Task: estimate the RPBE against the same mixture relaxed again result for TiGeO$_{4}$ (space group I4$_{1}$md) (compare: mixture).
Answer: energy in RPBE above the mixture of its competing phases 60 meV per atom

Q: What does RPBE against the same mixture relaxed again give for Ag6ZnAl (space group P-6m2) (compare: mixture)?
A: The energy in RPBE above the mixture of its competing phases is 27 meV per atom.

Task: estimate the RPBE against the same mixture relaxed again result for ZrNb3C4 (space group R-3m) (compare: mixture).
Answer: energy in RPBE above the mixture of its competing phases 31 meV per atom

Q: What does RPBE against the same mixture relaxed again give for IrSb (space group P6$_{3}$/mmc) (compare: mixture)?
A: The energy in RPBE above the mixture of its competing phases is 98 meV per atom.

Q: What does RPBE against the same mixture relaxed again give for Ag3BiTe3 (space group R-3) (compare: mixture)?
A: The energy in RPBE above the mixture of its competing phases is 41 meV per atom.

Q: What does RPBE against the same mixture relaxed again give for Al$_{2}$CS (space group I$\bar{4}$2d) (compare: mixture)?
A: The energy in RPBE above the mixture of its competing phases is -17 meV per atom.

Task: estimate the RPBE against the same mixture relaxed again result for Ti3ZnN (space group Cmcm) (compare: mixture).
Answer: energy in RPBE above the mixture of its competing phases -30 meV per atom

Task: estimate the RPBE against the same mixture relaxed again result for Fe2CuGe2 (space group Pmma) (compare: mixture).
Answer: energy in RPBE above the mixture of its competing phases -20 meV per atom

Q: What does RPBE against the same mixture relaxed again give for Heusler Ni$_{2}$TiIn (compare: mixture)?
A: The energy in RPBE above the mixture of its competing phases is 26 meV per atom.

Task: estimate the RPBE against the same mixture relaxed again result for HgCo$_{2}$S$_{4}$ (space group Fd$\bar{3}$m) (compare: mixture).
Answer: energy in RPBE above the mixture of its competing phases 38 meV per atom